* SmPuN2Br [P21/m]: hybrid DFT (HSE06) (remark: 4f levels left out) calculated smallest valence-to-conduction band separation at the same k-point 1.81 eV
* AgAuIn2O4 [P-6m2]: GW (G0W0@HSE06) calculated smallest valence-to-conduction band separation at the same k-point 2.93 eV, quasiparticle residue at the top of the valence band 0.79, Z_CBM 0.83
* monoclinic BaUTiO6 [P21/c, no. 14]: DFT (r2SCAN) calculated smallest valence-to-conduction band separation at the same k-point 2.32 eV, calculated band gap including spin-orbit coupling 1.99 eV
* monoclinic GaUCl5 [C2/c, no. 15]: hybrid DFT (HSE06) calculated smallest valence-to-conduction band separation at the same k-point 2.95 eV
* monoclinic C2H3AgN6O2 [P21/c, no. 14]: hybrid DFT (HSE06) calculated smallest valence-to-conduction band separation at the same k-point 3.82 eV, calculated band gap including spin-orbit coupling 3.76 eV
* monoclinic C8H4Br6 [P21/c, no. 14]: r2SCAN+rVV10 calculated smallest valence-to-conduction band separation at the same k-point 3.18 eV
* WO(P2O7) [C2/m]: hybrid DFT (HSE06) calculated smallest valence-to-conduction band separation at the same k-point 3.62 eV, calculated band gap including spin-orbit coupling 3.61 eV, calculated minimum direct band gap with spin-orbit coupling 3.61 eV
* tetragonal LiScOSe [I-4m2, no. 119]: hybrid DFT (HSE06) calculated smallest valence-to-conduction band separation at the same k-point 2.65 eV, calculated band gap including spin-orbit coupling 1.83 eV